DFT results

At the DFT-LDA level, Mg4Sb2O [I4/mmm] shows a bulk modulus B of 71 GPa.
At the DFT (PBEsol) level, tetragonal Y₆Cd₂AlIn₃ [I4mm] shows a bulk modulus B of 66 GPa.
According to PET-MAD-S 1.6 (machine-learned potential), trigonal Ag₂GaInO₄ [P3̄m1] has a bulk modulus B of 134 GPa.
At the SevenNet-l3i5 (machine-learned potential) level, orthorhombic Tl₂PdF₃Br [Amm2] shows a bulk modulus B of 12 GPa.
According to DFT (PBEsol), trigonal BaZrV₂O₈ [P3̄m1] has a bulk modulus B of 70 GPa.
According to PET-OMat-S (machine-learned potential), monoclinic SrAs₂ [P2₁/m] has a bulk modulus B of 40 GPa.
At the DFT (PBEsol) level, La4Ag2O [I4/mmm] shows a bulk modulus B of 65 GPa.
According to MACE-MPA-0 (machine-learned potential), trigonal La₃YS₆ [P3m1] has a bulk modulus B of 60 GPa.
At the DFT (PBEsol) level, hexagonal LiTaO₂ [P6₃/mmc] shows a bulk modulus B of 171 GPa.
According to DFT (PBEsol), In2Al3P3As2 [R3m] has a bulk modulus B of 72 GPa.
At the DFT (PBEsol) level, CdPdAu6 [I4/mmm] shows a bulk modulus B of 164 GPa.
At the r2SCAN meta-GGA level, MgPbSn4Se5S [Pm] shows a bulk modulus B of 29 GPa.
At the SevenNet-0 (machine-learned potential) level, BNbO4 [F-43m] shows a bulk modulus B of 132 GPa.
At the PET-OMAD-S+D3(BJ) (machine-learned potential) level, TaS2H [R3m] shows a bulk modulus B of 69 GPa.
At the DFT (PBEsol) level, rhombohedral CdRuF₆ [R3̄] shows a bulk modulus B of 21 GPa.
At the DFT (PBEsol) level, LaYNi8Ge2 [Immm] shows a bulk modulus B of 157 GPa.